[PET-OMAD-S (machine-learned potential)] trigonal LaIn2N3 (P-3m1), P3m1 ordering, 33% unlike pairs: cell volume per atom = 14.2 Å3/atom